Calculated properties

formula; space group; system; functional; result
PtAg4Sn; C2/m; -; DFT (PBEsol); lowest optical phonon at the zone centre (negative if imaginary) 62.66 cm⁻¹
ZrMoN; P4/nmm; -; DFT (r2SCAN); lowest optical phonon at the zone centre (negative if imaginary) 137.8 cm⁻¹
Cs3ReO4; I-42m; -; DFT-LDA; "lowest optical phonon at the zone centre (negative if imaginary) 53.46 cm⁻¹; mean electronic relative permittivity 3.757; long-wavelength refractive index (mean over directions) 1.938; birefringence (extraordinary less ordinary index) -0.036"
ordered Cd0.25Hg0.25Zn0.5S; R3m; -4.5% uniaxial strain along [11-20], other dimensions held; hybrid DFT (HSE06); lowest optical phonon at the zone centre (negative if imaginary) 26.31 cm⁻¹